Calculated properties

GGA-PBE gives a 2D form of ordered Ge0.5Sn0.5Se2 an E_vac − E_CBM of 5.60 eV.

GGA-PBEsol predicts that ordered Sn0.25Si0.75 [P-3m1, no. 164] has an a-axis lattice constant of 4.015 Å, a unit-cell parameter c of 13.34 Å, a theoretical density of 3.621 g/cm³, an average nearest-neighbor distance ⟨d_NN⟩ of 2.415 Å, a shortest center-to-vertex distance in the Si coordination polyhedron of 2.357 Å and a first-shell Si bond distance (max.) of 2.599 Å.

DFT-LDA gives GeOTe3 [Cm, no. 8] a calculated energy gap of 0.00 eV.

GGA-PBEsol predicts that Ag3Cu3Sn2 [Pm, no. 6] (uniaxial strain ∥ [001]: +0.8%) has a density of states within about 0.4 eV of the Fermi energy of 0.262 states/eV per atom, a strain-induced change in total energy of 0.228 meV per atom and an axial stress under uniaxial loading (tensile positive) of 0.585 GPa.